Calculated properties

amorphous phase of In-Ga-Zn-O with 1:4:1 cation stoichiometry, O atom (neighbours Ga at 1.85 Å (which has 5 O), Ga at 1.86 Å (4 O), Zn at 2.05 Å (5 O), Ga at 2.07 Å (6 O)), defect-free, quenched sample 7, 1 eV broadening, energy scale calibrated to ZnO's measured peak / r2SCAN with a full core hole (remark: not checked against measurements; a learned potential made the glass) / peak cross-section of the O K-edge absorption (1st of 4 peaks): 1.46 Mb / peak cross-section of the O K-edge absorption (2nd of 4 peaks): 0.63 Mb / peak cross-section of the O K-edge absorption (3rd of 4 peaks): 0.59 Mb / peak cross-section of the O K-edge absorption (4th of 4 peaks): 0.52 Mb
otherwise clean Ge(001)-2×1, reaction SH* → S* + H* (decomposition of an adsorbed fragment; the group's H moves to a surface Ge atom that is bonded to its site, and its S atom bonds to a surface Ge atom that is two bonds from its site) at neighbouring atoms of two dimers in one row (Ge-SH and Ge-H), 2.56 nm² cell / RPBE//r2SCAN+rVV10 (remark: not checked against measurements) / reaction energy (to the product, at the best site found): 0.11 eV
ZnO (P63mc) with V on 6.25% of the Zn sites (2.6×10²¹ cm⁻³), periodic array of neutral dopants, at the undoped r2SCAN lattice, no spin-orbit coupling / r²SCAN (remark: not checked against measurements) / mean energy of the second-lowest majority-spin V d level in the conduction band (above the valence band edge): 3.42 eV / bottom of the second-lowest majority-spin V d level in the conduction band (above the valence band edge): 3.14 eV / top of the second-lowest majority-spin V d level in the conduction band (above the valence band edge): 3.71 eV / filling of the second-lowest majority-spin V d level in the conduction band: 0.0 % / share on V of the second-lowest majority-spin V d level in the conduction band: 65 %
cubic BN (space group F$\bar{4}$3m), Mg-on-B substitution paired with a B vacancy defect, charge -1, spin 1/2, about C1 symmetry, nucleus: Mg with 4 N at 1.86 to 1.97 Å, part of the defect, 2.81 Å from the atom with the most spin / r2SCAN on HSE06 geometries (remark: the ground state is unsure) / quadrupole coupling eQVzz/h of ²⁵Mg: 11.7 MHz / net spin on the atom (in its Voronoi cell): -0.001 electrons